Computed values

Formula	Space group	Functional	Result
Rh$_{2}$MgY	Fm$\bar{3}$m, no. 225	r2SCAN	average QTAIM atomic volume of Y 13.6 Å³; average QTAIM atomic volume of Mg 5.7 Å³; average QTAIM atomic volume of Rh 25.1 Å³
NiTl$_{2}$Na$_{3}$O$_{6}$	C2/m, no. 12	r²SCAN+U	average QTAIM atomic volume of Na 8.0 Å³; average QTAIM atomic volume of Tl 15.8 Å³; average QTAIM atomic volume of Ni 8.1 Å³; average QTAIM atomic volume of O 13.9 Å³
Mo$_{2}$RuSe$_{4}$	P1, no. 1	r2SCAN	average QTAIM atomic volume of Ru 14.6 Å³; average QTAIM atomic volume of Mo 13.5 Å³; average QTAIM atomic volume of Se 27.6 Å³
PdTa$_{2}$Se$_{6}$	C2/m, no. 12	r²SCAN+rVV10	average QTAIM atomic volume of Pd 18.6 Å³; average QTAIM atomic volume of Ta 13.1 Å³; average QTAIM atomic volume of Se 26.0 Å³
MnPSe$_{3}$ (manganese phosphorus triselenide)	C2/m, no. 12	r²SCAN+rVV10	average QTAIM atomic volume of Mn 12.6 Å³; average QTAIM atomic volume of P 14.5 Å³; average QTAIM atomic volume of Se 30.3 Å³
GaMoTiC	P$\bar{6}$m2, no. 187	r2SCAN	average QTAIM atomic volume of Ti 9.5 Å³; average QTAIM atomic volume of Mo 13.9 Å³; average QTAIM atomic volume of Ga 18.9 Å³; average QTAIM atomic volume of C 10.8 Å³
Zn$_{8}$PtPd$_{2}$	C2/m, no. 12	r2SCAN	average QTAIM atomic volume of Pd 17.6 Å³; average QTAIM atomic volume of Pt 19.9 Å³; average QTAIM atomic volume of Zn 12.4 Å³
Ga$_{4}$Ag$_{5}$Ba$_{2}$	Fmmm, no. 69	r2SCAN	average QTAIM atomic volume of Ba 27.9 Å³; average QTAIM atomic volume of Ag 23.5 Å³; average QTAIM atomic volume of Ga 20.5 Å³
BaAu10In	Pmmm	r2SCAN	average QTAIM atomic volume of Ba 24.7 Å³; average QTAIM atomic volume of Au 20.9 Å³; average QTAIM atomic volume of In 22.9 Å³
ScAg$_{2}$YO$_{4}$	P$\bar{3}$m1, no. 164	r2SCAN	average QTAIM atomic volume of Ag 22.0 Å³; average QTAIM atomic volume of Y 12.0 Å³; average QTAIM atomic volume of Sc 8.9 Å³; average QTAIM atomic volume of O 14.1 Å³
Ga$_{7}$AgMg$_{2}$	P$\bar{4}$m2, no. 115	r2SCAN	average QTAIM atomic volume of Mg 8.8 Å³; average QTAIM atomic volume of Ag 21.3 Å³; average QTAIM atomic volume of Ga 21.5 Å³
HfF$_{4}$ (hafnium tetrafluoride)	I4$_{1}$/amd, no. 141	r2SCAN	average QTAIM atomic volume of Hf 9.2 Å³; average QTAIM atomic volume of F 12.6 Å³
Sc$_{4}$GeCl$_{6}$	Pbam, no. 55	r²SCAN+rVV10	average QTAIM atomic volume of Sc 11.1 Å³; average QTAIM atomic volume of Ge 28.7 Å³; average QTAIM atomic volume of Cl 29.9 Å³
Tl2SbBr5	C2	r²SCAN+rVV10	average QTAIM atomic volume of Tl 34.1 Å³; average QTAIM atomic volume of Sb 21.3 Å³; average QTAIM atomic volume of Br 38.1 Å³
EuLa$_{3}$O$_{4}$Cl$_{4}$	Pmm2, no. 25	r2SCAN	average QTAIM atomic volume of La 18.9 Å³; average QTAIM atomic volume of Eu 16.3 Å³; average QTAIM atomic volume of O 12.7 Å³; average QTAIM atomic volume of Cl 26.6 Å³
RhMnGe	Pnma, no. 62	r2SCAN	average QTAIM atomic volume of Mn 11.8 Å³; average QTAIM atomic volume of Rh 17.9 Å³; average QTAIM atomic volume of Ge 15.0 Å³
GaAcS$_{3}$	C2/m, no. 12	r²SCAN+rVV10	average QTAIM atomic volume of Ga 12.1 Å³; average QTAIM atomic volume of Ac 24.7 Å³; average QTAIM atomic volume of S 28.4 Å³
GaFe$_{6}$Ge	P$\bar{6}$m2, no. 187	r2SCAN	average QTAIM atomic volume of Fe 11.5 Å³; average QTAIM atomic volume of Ga 13.4 Å³; average QTAIM atomic volume of Ge 15.2 Å³
SmKGeSe$_{4}$	P2$_{1}$, no. 4	r²SCAN+rVV10	average QTAIM atomic volume of K 22.1 Å³; average QTAIM atomic volume of Sm 18.8 Å³; average QTAIM atomic volume of Ge 14.6 Å³; average QTAIM atomic volume of Se 36.0 Å³
Pd$_{4}$Zr$_{3}$Mg	I4/mmm, no. 139	r2SCAN	average QTAIM atomic volume of Mg 5.6 Å³; average QTAIM atomic volume of Zr 14.6 Å³; average QTAIM atomic volume of Pd 23.5 Å³
Ba2Sb4SiS10	P42/mbc	r²SCAN+rVV10	average QTAIM atomic volume of Ba 26.3 Å³; average QTAIM atomic volume of Sb 22.3 Å³; average QTAIM atomic volume of Si 5.5 Å³; average QTAIM atomic volume of S 28.8 Å³
Ga$_{3}$CuYb	C2/m, no. 12	r2SCAN	average QTAIM atomic volume of Yb 16.7 Å³; average QTAIM atomic volume of Cu 16.8 Å³; average QTAIM atomic volume of Ga 18.5 Å³
Ga$_{2}$BaAs$_{2}$O$_{7}$	R32, no. 155	r2SCAN	average QTAIM atomic volume of Ba 26.2 Å³; average QTAIM atomic volume of Ga 9.1 Å³; average QTAIM atomic volume of As 20.8 Å³; average QTAIM atomic volume of O 17.1 Å³
AgSb(SO4)2	R-3	r2SCAN	average QTAIM atomic volume of Ag 19.1 Å³; average QTAIM atomic volume of Sb 15.7 Å³; average QTAIM atomic volume of S 3.5 Å³; average QTAIM atomic volume of O 14.0 Å³